Calculated properties

Conduction electrons in Na2UTeO7 (Ama2, #40) was studied in HSE06 + SOC (remark: The electrons are so heavy that they may hop rather than move in bands, which the calculation assumes), where its 900 K Seebeck coefficient when doped to 1e+18 carriers per cubic centimeter equals -817 uV/K, its 900 K Seebeck coefficient when doped to 1e+19 carriers per cubic centimeter equals -618 uV/K, its 900 K Seebeck coefficient when doped to 1e+20 carriers per cubic centimeter equals -420 uV/K and its 900 K Seebeck coefficient when doped to 1e+21 carriers per cubic centimeter equals -220 uV/K. Within HSE06 + SOC, p-type carriers in ScNb3(PO4)6 (R3, #146) (remark: The holes are so heavy that they may hop rather than move in bands, which the calculation assumes) is found to have a 900 K Seebeck coefficient when doped to 1e+18 carriers per cubic centimeter of 827 uV/K, a 900 K Seebeck coefficient when doped to 1e+19 carriers per cubic centimeter of 629 uV/K, a 900 K Seebeck coefficient when doped to 1e+20 carriers per cubic centimeter of 430 uV/K and a 900 K Seebeck coefficient when doped to 1e+21 carriers per cubic centimeter of 230 uV/K. Conduction electrons in AgOCN (P21/m, #11) was studied in HSE06 + SOC, where its 900 K Seebeck coefficient when doped to 1e+18 carriers per cubic centimeter equals -759 uV/K, its 900 K Seebeck coefficient when doped to 1e+19 carriers per cubic centimeter equals -561 uV/K, its 900 K Seebeck coefficient when doped to 1e+20 carriers per cubic centimeter equals -365 uV/K and its 900 K Seebeck coefficient when doped to 1e+21 carriers per cubic centimeter equals -183 uV/K. P-type carriers in Li3NdSb2 (P-3m1, #164) was studied in r2SCAN + SOC (remark: The undoped crystal's own electrons and holes change the coefficient by 10 μV/K or more up to 10¹⁹ per cm³ at 300 K, up to 10²⁰ at 600 K and up to 10²⁰ at 900 K, and the second set's often at heavier doping and lower temperature too. Those values, of which some even have their sign reversed, hang on the overlap, and on giving electrons and holes the same relaxation time. r2SCAN can close a real gap. In the DFT code and without spin-orbit coupling, HSE06 gives these bands a gap of 0.07 eV), where its 900 K Seebeck coefficient when doped to 1e+18 carriers per cubic centimeter equals -30 uV/K, its 900 K Seebeck coefficient when doped to 1e+19 carriers per cubic centimeter equals -24 uV/K, its 900 K Seebeck coefficient when doped to 1e+20 carriers per cubic centimeter equals 39 uV/K and its 900 K Seebeck coefficient when doped to 1e+21 carriers per cubic centimeter equals 66 uV/K.